Simulation summary

When monoclinic FeCo<sub>4</sub>Pd<sub>5</sub>PtCu in Pm is calculated with r2SCAN meta-GGA, the net spin moment is 1.13 Bohr magnetons per atom.
When tetragonal MnCuO<sub>2</sub> in I4<sub>1</sub>22 is calculated with PBEsol+SOC, the net spin moment is 0.87 Bohr magnetons per atom.